{"compound": "rhombohedral Pb₃Li₈", "space_group": "R3̄m, no. 166", "method": "PBEsol with spin–orbit coupling", "resistivity at 300 K (a) [μΩ cm]": 21, "resistivity at 300 K (c) [μΩ cm]": 53}